Within HSE06 hybrid DFT, cubic aluminum arsenide is found to have a calculated minimum direct band gap of 2.93 eV. In the lab, it shows a smallest direct gap of 3.13 eV (Gamma-Gamma).